First-principles data

Calculations on Zr10CoSb5 (I422) with r²SCAN yield a magnetisation of 0.052 T and a spin polarisation at Fermi level of 5 %.
Calculations on BaRu2Xe5F22 (Fmmm) with r²SCAN yield a magnetisation of 0.12 T.
Calculations on Mg14ZrAl (P-6m2) with r²SCAN yield a magnetisation of 0.011 T and a spin polarisation at Fermi level of -3 %.
With r²SCAN, we obtain for Mn2TiSn (P4/mmm) a magnetisation of 0.89 T and a spin polarisation at Fermi level of -33 %.
With r²SCAN, we obtain for HfCrAl5 (P4/mmm) a magnetisation of 0.26 T and a spin polarisation at Fermi level of -18 %.
Calculations on Fr2NbI2Br4 (I4/mmm) with r2SCAN+rVV10 yield a magnetisation of 0.034 T.
Calculations on Y4SnSbN (Cmcm) with r2SCAN+rVV10 yield a magnetisation of 0.10 T and a spin polarisation at Fermi level of 22 %.
Calculations on FePd12Sb3 (P4/mmm) with r²SCAN yield a magnetisation of 0.19 T and a spin polarisation at Fermi level of -39 %.
With r2SCAN+rVV10, we obtain for CaEuSe2 (R-3m) a magnetisation of 0.75 T and a spin polarisation at Fermi level of 99 %.
With r2SCAN+rVV10, we obtain for K4Ce3HfS8 (R-3m) a magnetisation of 0.034 T and a spin polarisation at Fermi level of 19 %.
With r²SCAN, we obtain for YAm6O12 (R-3) a magnetisation of 1.37 T and a spin polarisation at Fermi level of 100 %.
With r2SCAN+rVV10, we obtain for chromium selenide bromide (P3m1) a magnetisation of 0.50 T.
With r²SCAN, we obtain for EuBe2(BO3)2 (Fddd) a magnetisation of 0.73 T.
Calculations on Mn4TiS8 (R-3m) with r²SCAN yield a magnetisation of 0.29 T and a spin polarisation at Fermi level of 99 %.
With r2SCAN+U, we obtain for GeVF5 (C2/c) a magnetisation of 0.24 T.
Calculations on Co2RhPt3 (Cmmm) with r²SCAN yield a magnetisation of 0.90 T and a spin polarisation at Fermi level of -45 %.